Computed values

- a-InGaZnO4 (cooling rate 270 K/ps), In atom (neighbours O at 2.00, 2.10, 2.12, 2.18 and 2.22 Å; nearest metal Ga at 3.06 Å; 2.76 Å from the defect) at interstitial H (charge +1; as a hydroxyl; nearest metals Zn at 2.5 Å, In at 2.8 Å, In at 2.8 Å, Ga at 3.0 Å and In at 3.1 Å): HSE06 ΔSCF on r2SCAN geometries (remark: not checked against measurements; a learned potential made the glass; without the cell's charged background, about 0.2 eV higher per unit of positive charge) In 3d core-level shift (CLS) from the mean In binding energy in the pristine film 0.29 eV